First-principles data

* hexagonal BaAl2O4 (P63), at 300 K: r²SCAN lattice thermal conductivity (κ_l) along [100] 0.98 W/m·K, κ_L,b 0.98 W/m·K, κ_L along c 2.2 W/m·K